DFT results

At the HSEsol level, BaSrLaHfO6 (space group Cm) (remark: doubtful: the cell and its end members may not have kept one structure) shows an excess enthalpy over a mechanical mixture of C2/m Ba$_2$LaHfO$_6$ and C2/m Sr$_2$LaHfO$_6$ of 3.253 meV atom⁻¹.